Calculated properties

formula; case; functional; remark; result
bare W(110) surface; "reaction HfI4 → HfI3* + I* at a full inhibitor layer of (dimethylamino)trimethylsilane (bound by SiMe3(NMe2) → SiC5H14N* + ½ H2; 2.0 per nm²), 1.48 nm² cell, gas at 10 Pa"; transition-state theory on r2SCAN+rVV10; "not checked against measurements; from a constrained structure, not a true saddle; the inhibitors move aside, over an unknown barrier; the rate leaves out the wait in a deeper state, so may be far too fast; the top may be a constrained point on the way into the layer; with estimated vibrations"; "log10 of the site-normalized net reaction rate in s⁻¹ at 150 °C, with competing channels neglected 1.5; log10 of the site-normalized net reaction rate in s⁻¹ at 250 °C, with competing channels neglected 0.9; log10 of the site-normalized net reaction rate in s⁻¹ at 350 °C, with competing channels neglected 0.5"
dried amorphous SiO2, with strained, exposed Si and 1.4 free OH per nm²; reaction O-H* + Hf(MeCp)2Me(OMe) → O-Hf(MeCp)2Me* + MeOH (Hf(MeCp)2Me(OMe) = methoxo(methyl)bis(methylcyclopentadienyl)hafnium), 1.45 nm² cell, gas at 10 Pa; transition-state theory on r2SCAN+rVV10; "this method missed its lab check on sticking probabilities; one patch of a glass that a learned potential made; the slab has a lower form; with estimated vibrations"; "log10 of the site-normalized net reaction rate in s⁻¹ at 150 °C, with competing channels neglected -4.2; log10 of the site-normalized net reaction rate in s⁻¹ at 250 °C, with competing channels neglected -0.9; log10 of the site-normalized net reaction rate in s⁻¹ at 350 °C, with competing channels neglected -0.4; log10 of the site-normalized net reaction rate in s⁻¹ at 450 °C, with competing channels neglected -1.0"